Calculated properties

* rhombohedral Al$_2$N$_5$Sc$_2$Y [R$\bar{3}$m]: DFT-PBEsol Θ$_D$ (elastic) 800.2 K
* monoclinic ordered Si$_{0.5}$Ge$_{0.125}$Sn$_{0.375}$ [P2]: PET-MAD-S 1.6 (machine-learned potential) Θ$_D$ (elastic) 316.2 K